Calculated properties

Compound & Space group & System & Functional & Calculated band gap [eV] & lab value \\
\hline
Sr5Bi2OSe & P4/mmm & - & LAK & 1.10 & - \\
C₆H₁₄N₄O₄S₂ & P-1 & under an applied pressure of 1 GPa & evGW0@r2SCAN & 5.97 & - \\
CTe₂ & P4₂/mnm & - & MN12-SX & 1.34 & - \\
CIN & P4/nmm & - & optB88-vdW & 4.30 & - \\
NbNi5Mo6 & Immm & - & r2SCAN+rVV10 & 0.00 & - \\
Pt2Ga & P63/mmc & on the lattice of Pt2Al & HLE17 & 0.00 & - \\
V₄Co₅Sb₅ & I-4 & +2% (100) biaxial strain & WC & 0.58 & - \\
Sr2ScAuO6 & Fm-3m & at 3 GPa & PBEsol0 & 4.02 & - \\
Ag₆PO₅Br & F-43m & - & LDA & 0.00 & - \\
LaLi2BiS4 & P2/m & - & HSE06 & 2.40 & - \\
K2TaNbO6 & Imm2 & - & HSE06 & 3.51 & KTa0.5Nb0.5O3 (alloy): band gap 3.6 eV \\
Hf₆ZrTiN₂ & P4/mmm & - & PBEsol+DMFT & 0.00 & - \\